Calculated properties

Crystal	Case	Theory	Remark	Principal ⁶⁹Ga hyperfine value (smallest in size) [MHz]	Principal ⁶⁹Ga hyperfine value (middle in size) [MHz]	Principal ⁶⁹Ga hyperfine value (largest in size) [MHz]
cubic gallium(III) arsenide	vacancy-silicon pair (V_Ga–Si_As), charge -1, spin 1/2, about Cs symmetry, nucleus: Ga with 4 As at 2.45 to 2.47 Å, 2.46 Å from the atom with the most spin	HSE06	this charge is never the stable one; the isotropic part lacks core polarization	-42.6	-49.2	-52.6
hexagonal gallium(III) nitride	osmium on the gallium site, charge +3, spin 1, about C3v symmetry, nucleus: Ga with 4 N at 1.92 to 2.08 Å, 3.29 Å from the atom with the most spin, mean of 3 alike	HSE06	the isotropic part lacks core polarization	0.35	0.48	11.6